First-principles data

With r2SCAN+U, we obtain for Bi2MnF12 (space group P1) a me* at 13° from a of 2.1 m_0, a me* at 3° from [111] of 2.8 m_0 and an electron effective mass me* (26° off the b-axis) of 30 m_0.

Calculations on CaBiBS4 (space group C2/m) with r2SCAN+rVV10 yield a me* at 23° from [101] of 0.29 m_0, a me* along b of 0.42 m_0 and an effective electron mass m*e (∥ [10−1]) of 1.9 m_0.

With r2SCAN, we obtain for Li6CuCl8 (space group I4/mmm) an in-plane electron effective mass m*ab of 4.5 m_0 and an electron effective mass along c of 12 m_0.

With r2SCAN+rVV10, we obtain for NaLi2AcBi2 (space group P-3m1) an in-plane electron effective mass m*ab of 0.34 m_0 and an electron effective mass along c of 1.3 m_0.

Calculations on Sr2P6O17 (space group P21) with r2SCAN yield a me* along b of 0.51 m_0, an electron effective mass me* at 6° from the (001) normal of 0.53 m_0 and a me* at 6° from a of 0.54 m_0.

With r2SCAN+rVV10, we obtain for C25H28O4 (space group P1) a me* at 2° from a of 4.3 m_0 and a me* at 10° from [01−1] of 46 m_0.

With r2SCAN+rVV10, we obtain for LiTlSrBr4 (space group P21/m) a me* along b of 0.61 m_0, an electron effective mass along c of 0.68 m_0 and a me* (⊥ bc) of 3.1 m_0.

Calculations on La3AuS6 (space group P-1) with r2SCAN+rVV10 yield an electron effective mass me* (15° off the b-axis) of 0.75 m_0, an electron effective mass in a direction tilted 3 degrees from the c axis of 1.9 m_0 and a me* (15° from a*) of 7.0 m_0.

With r2SCAN+U+rVV10, we obtain for Mn2PtBr8 (space group C2/m) a me* at 9° from [101] of 15 m_0 and a me* perpendicular to that axis of 12 m_0.

Calculations on Li4HfVO6 (space group C2) with r2SCAN+U yield an effective electron mass in the a direction of 4.2 m_0 and a me* along b of 31 m_0.

Calculations on LaBiO2S (space group P21/m) with r2SCAN yield a me* along b of 0.65 m_0, a me* at 4° from [10−1] of 0.71 m_0 and a me* at 14° from [101] of 4.3 m_0.

Calculations on SrSeO4 (space group Cmcm) with r2SCAN yield an electron effective mass along c of 0.55 m_0, a me* along b of 0.59 m_0 and an effective electron mass in the a direction of 0.65 m_0.